Simulation summary

r²SCAN run on tetragonal MoSn2O6 (space group P4_2/mnm), (001) facet, 19.4 Å thin film finished: mean distance to the nearest neighbour = 1.984 Å, distance between the film's outermost nuclei = 17.95 Å, shortest distance between two atoms = 1.738 Å
r²SCAN run on hexagonal Mg3Sc3Pd2Au (space group P-62m), (10-10) facet, 12.4 Å thin film finished: mean distance to the nearest neighbour = 2.710 Å, distance between the film's outermost nuclei = 10.82 Å, shortest distance between two atoms = 2.634 Å
r²SCAN run on tetragonal Mg4SnSb (space group P4/mmm), (101) facet, 3.9 Å thin film finished: mean distance to the nearest neighbour = 2.855 Å, distance between the film's outermost nuclei = 1.847 Å, shortest distance between two atoms = 2.825 Å
HSE06 run on tetragonal ordered Ba0.5Ca0.5Te2 (space group P4/nbm), (100) facet, 3.4 Å thin film finished: mean distance to the nearest neighbour = 2.976 Å, distance between the film's outermost nuclei = 1.752 Å, shortest distance between two atoms = 2.789 Å
r²SCAN run on B2 RhGa, (110) facet, 6.4 Å thin film finished: mean distance to the nearest neighbour = 2.559 Å, distance between the film's outermost nuclei = 4.431 Å, shortest distance between two atoms = 2.511 Å
r²SCAN run on In2Al (space group Fddd), (010) surface, 9.7 Å film finished: mean distance to the nearest neighbour = 2.888 Å, distance between the film's outermost nuclei = 7.872 Å, shortest distance between two atoms = 2.708 Å
r²SCAN run on RhCoAl2 (space group Fm-3m), (110) surface, 4.1 Å film finished: mean distance to the nearest neighbour = 2.473 Å, distance between the film's outermost nuclei = 2.103 Å, shortest distance between two atoms = 2.459 Å
r2SCAN+D3(BJ) run on monoclinic Zr2TaSnSe8 (space group Pm), atomically thin sheet, 1L finished: mean distance to the nearest neighbour = 2.639 Å, height between the outermost atoms = 3.223 Å, lattice constant a = 3.715 Å, lattice constant b = 13.21 Å